Simulation summary

DFT-HSE06 run on diamond cubic Si, Au–Ge complex (Au_Si–Ge_Si), charge +1, spin 1, about Cs symmetry, nucleus: Au with 3 Si at 2.43 Å and 1 Ge at 2.57 Å, part of the defect and with the most spin (remark: transition-metal guests' couplings missed their lab check; the ground state is unsure; the orbital term is left out, and may be large) finished: A_iso(¹⁹⁷Au) = -41.0 MHz, ¹⁹⁷Au hyperfine anisotropy parameter (A∥ − a_iso)/2 = -10.1 MHz